DFT results

Compound  Symmetry  Theory  Remark  Formation energy [eV per atom]
NbIr3  Pm-3m  LAK  doubtful: it includes the strain energy of another functional's geometry  -0.66